First-principles data

When the (100) surface of Y3Au2Al [P4/mmm] (ending in half a plane of Au2Al over 3 Y) is calculated with r²SCAN, the E<sub>surf</sub> is 1.36 J/m2. We ran HSE06 on Li on Mg's site in MgTa2O6 [Pbcn] (remark: further charges may be stable) and found that its (0/-1) acceptor level above the valence band is 0.73 eV and its (0/-1) acceptor level below the conduction band is 5.03 eV. We ran r2SCAN+rVV10 on a neutral vacancy on the potassium sublattice in orthorhombic K<sub>3</sub>InP<sub>2</sub> [Ibam] (4a position, fractional coordinates 0, 0, 0.25, potassium-rich environment) and found that its unrelaxed formation energy E<sub>f</sub> is 2.09 eV and its ΔM<sub>tot</sub> is 1 μB. We ran r2SCAN with HSE06 band edges on interstitial I in Li2(OH)I [Pnma] (in the growth that favours it most) and found that its formation energy for E<sub>F</sub> in the middle of the band gap is 1.58 eV. When monoclinic CsGaTe<sub>2</sub> (11-1) [C2/c] (Cs termination above Te and Cs<sub>2</sub>Te<sub>2</sub>, from the bulk band edges) is calculated with HSE06, the E<sub>vac</sub> − E<sub>VBM</sub> is 4.87 eV. When a self-trapped hole (STH) in monoclinic KTaS<sub>5</sub> [P2<sub>1</sub>/c] is calculated with r²SCAN, the E<sub>trap</sub> is 0.13 eV, the level position above the VBM is 0.42 eV and the distortion energy E<sub>dist</sub> is 0.29 eV. We ran r²SCAN on α-SrCN<sub>2</sub> (100) (N termination above Sr) and found that its E<sub>surf</sub> is 0.45 J/m2. We ran HSE06 on pyrite-type PdF<sub>2</sub> (110) (half a layer of Pd<sub>2</sub>F<sub>2</sub> termination above F, from the bulk band edges) and found that its E<sub>vac</sub> − E<sub>VBM</sub> is 8.60 eV. We ran r2SCAN with HSE06 band edges on Se vacancy in defect chalcopyrite HgAl2Se4 [I-4] and found that its zero-phonon energy for hole capture at a centre of charge -1 is 2.15 eV, its lattice relaxation energy for hole capture by the -1 charge state is 0.46 eV, its mean energy of the phonons coupled to hole capture by a centre of charge -1 is 26 meV, its Huang–Rhys factor (lower bound) for hole capture in the -1 charge state is 17.8, its crossing-point barrier for nonradiative multiphonon hole capture by the center in charge state -1 is 1.53 eV and its vertical emission energy for radiative hole capture by the -1 state is 1.69 eV. When an aluminum self-interstitial in YAG (Y<sub>3</sub>Al<sub>5</sub>O<sub>12</sub>) is calculated with HSE06 (remark: further charges may be stable), the zero-phonon energy for hole capture at a centre of charge +2 is 5.12 eV, the lattice relaxation energy for hole capture by the +2 charge state is 2.15 eV, the mean energy of the phonons coupled to hole capture by a centre of charge +2 is 57 meV, the Huang–Rhys factor (lower bound) for hole capture in the +2 charge state is 37.8, the crossing-point barrier for nonradiative multiphonon hole capture by the center in charge state +2 is 1.03 eV and the vertical emission energy for radiative hole capture by the +2 state is 2.97 eV. When monoclinic Gd<sub>2</sub>ZnO<sub>4</sub> (001) [C2/m] (O termination above Gd) is calculated with r²SCAN, the E<sub>surf</sub> is 0.80 J/m2. We ran r2SCAN+rVV10 with HSE06 band edges on an indium dopant on a tin site in monoclinic TiSnO<sub>3</sub> [P2<sub>1</sub>/m] and found that its 0–0 transition energy for electron capture starting from charge state 0 is 1.83 eV, its relaxation energy for electron capture in charge state 0 is 0.86 eV, its average phonon energy for electron capture in charge state 0 is 43 meV, its HR factor S, lower limit (e⁻ capture, charge state 0) is 19.9, its configuration-coordinate crossing-point barrier for electron capture by the 0 charge state is 0.27 eV and its peak photon energy emitted if electron capture by the 0 charge state is radiative is 0.97 eV. When a neutral vacancy on the zinc sublattice in monoclinic Mg<sub>3</sub>ZnGa [C2/m] (zinc chemical potential at its upper limit) is calculated with r²SCAN, the energy of formation is 0.50 eV. When the Ca_Sr–Sr_Ca double antisite in monoclinic Sr<sub>2</sub>CaWO<sub>6</sub> (charge: 0) is calculated with r²SCAN, the total energy change on exchanging the positions of two nearby atoms is 1.03 eV. We ran r2SCAN with HSE06 band edges on a nitrogen dopant on an oxygen site in tetragonal BaZrO<sub>3</sub> [I4/mcm] (Wyckoff site 4a, x = 0, y = 0, z = 0.25) and found that its number of unpaired electrons per defect of charge +3 is 2, its number of unpaired electrons per defect of charge +2 is 1, its number of unpaired electrons per defect of charge +1 is 0.00, its number of unpaired electrons per defect of charge 0 is 1 and its number of unpaired electrons per defect of charge -1 is 0.00. When a magnesium dopant on a copper site in tetragonal CuBO<sub>2</sub> [I-42d] is calculated with r2SCAN with HSE06 band edges, the (+1/0) donor level above the valence band is 2.84 eV and the (+1/0) donor level below the conduction band is 0.07 eV.